| Formula | Case | Theory | Remark | ⁶⁹Ga isotropic hyperfine coupling [MHz] | Ga-69 dipolar hyperfine constant A_dip (A∥ = A_iso + 2A_dip) [MHz] |
|---|---|---|---|---|---|
| GaN | beryllium-phosphorus pair (Be_i–P_N), charge +1, spin 1/2, about Cs symmetry, nucleus: Ga with 4 N at 1.94 to 2.09 Å and 1 Be at 2.40 Å, 2.4 Å from the atom with the most spin, mean of 2 alike | PBEsol on HSE06 geometries | this charge is never the stable one; the isotropic part lacks core polarization | 69.9 | 11.9 |
| β-Ga2O3 | zinc-silicon pair (Zn_Ga–Si_Ga), charge +1, spin 1/2, on the Ga site with 4 O at a mean 1.84 Å and the Ga site with 4 O at a mean 1.84 Å, about C1 symmetry, nucleus: Ga with 4 O at 1.82 to 1.87 Å, 3.25 Å from the atom with the most spin | DD-PBE0 on HSE06 geometries | the isotropic part lacks core polarization | -24.6 | 0.53 |
| GaAs | vacancy-silicon pair (V_Ga–Si_As), charge -1, spin 1/2, about Cs symmetry, nucleus: Ga with 4 As at 2.45 to 2.47 Å, 2.46 Å from the atom with the most spin, mean of 2 alike | r2SCAN on HSE06 geometries | this charge is never the stable one; the isotropic part lacks core polarization; in a test radical the isotropic part was over 25% off the all-electron value | -31.1 | 5.28 |
| GaP | silicon-oxygen pair (Si_Ga–O_P), charge -1, spin 1/2, about C1 symmetry, nucleus: Ga with 4 P at 2.37 to 2.39 Å, 7.09 Å from the atom with the most spin | HSE06 | this charge is never the stable one; the isotropic part lacks core polarization | 224 | 6.79 |